First-principles data

compound & space group & system & theory & result \\
\hline
MnHfO3 & Pnma & - & r2SCAN meta-GGA & largest local spin magnetic moment μ$_{spin}$ 4.530 μ_B \\
Li$_{2}$TaNbO$_{6}$ & R3 & - & revPBE & hole eff. mass (directional harmonic avg.) 1.863 m0 \\
HfZr2CN2 & I4mm & +1.6% biaxial strain in the (001) plane & r2SCAN meta-GGA & average DOS within approximately ±0.2 eV of the Fermi level 0.265 states/eV per atom \\
As2Si3O9 & P63/m & - & MACE-MPA-0+D3(BJ) (machine-learned potential) & enthalpy of formation -2.39 eV/atom \\